{"formula": "hydrogen interstitial near the interface of nitrided SiO2 on polar 4H-SiC surfaces", "case": "4.9 Å into the 4H-SiC from interface 1, the Si face, (0001), of 4H-SiC against nitrided SiO2, bonded to 1 C + 1 Si at charge +1, bonded to 4 Si at charge -1", "xc": "HSE06 hybrid DFT", "remark": "one site in one model; a metastable level; its depth differs with its charge; this method missed its lab check; includes rebonding", "optical transition level for charge 0 → -1 above E_V of 4H-SiC [eV]": 1.97, "E(q = -1, geometry of q = 0) − E(q = -1, relaxed geometry) [eV]": 0.76, "optical transition level for charge -1 → 0 above E_V of 4H-SiC [eV]": 0.54, "E(q = 0, geometry of q = -1) − E(q = 0, relaxed geometry) [eV]": 0.67, "ΔQ between the relaxed geometries of charge states 0 and -1 [amu^½ Å]": 3.5}